Task: estimate the r²SCAN+rVV10 result for a LaOF(101)/monolayer MoTe2 stack (remark: this method missed its lab check).
Answer: optical dielectric constant of the film along the surface normal 3.41

Task: estimate the r²SCAN+rVV10 result for an YScO3(110)/TiAl(101) stack (remark: this method missed its lab check).
Answer: optical dielectric constant of the film along the surface normal 4.36